ThSnBr6 [P-6] by r2SCAN+rVV10 -> magnetic moment 0.00 μ_B/atom
Y2TeS2 [Immm] by r2SCAN -> magnetic moment 0.00 μ_B/atom